freestanding (001)-oriented tetragonal HfO2 (P42/nmc) thin film with a thickness of 6 cation layers, indexing cell: 3.6 × 3.6 × 5.2 Å, in-plane lattice: relaxed, reference area: as cut, surfaces: bare
functional: r²SCAN on r²SCAN+rVV10 geometries
remark: not checked against measurements; the film left that phase as it relaxed, and what it became depends on the search
slab energy in excess of the bulk crystal divided by the total area of both surfaces: 0.933 J m⁻²
relative energy ΔE referenced to monoclinic P21/c bulk: 394.1 meV per cation
magnitude of the vacuum potential step across the slab: 0.00 eV

freestanding (100)-oriented cubic Fm-3m ZrO2 thin film with a thickness of 4 cation layers, pristine surface
functional: r²SCAN on r²SCAN+rVV10 geometries
remark: not checked against measurements; the film left that phase as it relaxed, and what it became depends on the search
slab energy in excess of the bulk crystal divided by the total area of both surfaces: 1.149 J m⁻²
relative energy ΔE referenced to monoclinic P21/c bulk: 630.3 meV per cation
magnitude of the vacuum potential step across the slab: 0.00 eV

free-standing (011) slab of polar orthorhombic (Pca21) Hf0.5Zr0.5O2 with 8 cation layers, polar axis along c, alternating Hf/Zr layers, 3 OH⁻ added to the positive face and 3 H⁺ to the negative face per 1×2 cell (75 Å²)
functional: LDA on r²SCAN+rVV10 geometries
remark: not checked against measurements; includes the effect of the field from its faces' net charge; it may have no barrier to the lower form; only metastable
surface excess energy per unit area relative to the parent crystal and gaseous H2O at 0 K, averaged over both sides: 1.041 J m⁻²
relative energy (references: bulk monoclinic P21/c and free H2O, 0 K): 347.8 meV per cation